orthorhombic AuV2S4 (Imm2, no. 44), (010) facet, top layer a half layer of Au, then 2 S, from the bulk band edges by r2SCAN → electron affinity 4.69 eV
BaCo2(AsO4)2 (R-3), neutral O vacancy, site 6c at 0 0 0.35, O-rich by r2SCAN+U → formation energy 2.45 eV
SrPt2Ge2 (P4/nmm), (101) surface, ending in 2 Sr over PtGe and, on the other side, ending in PtGe over PtGe and PtGe by r2SCAN → mean surface energy 1.02 J/m², mean tensile surface stress averaged over directions 1.2 N/m
rhombohedral Sr3YFeO6 (R-3c, no. 167), (11-20) facet, top layer 2 Sr, then 2 O, from the bulk band edges by r2SCAN+U → electron affinity 1.06 eV